Calculated properties

formula  space group  method  VB1–VB2 splitting [eV]
Li4HfTiO6  C2  DFT-r2SCAN  0.00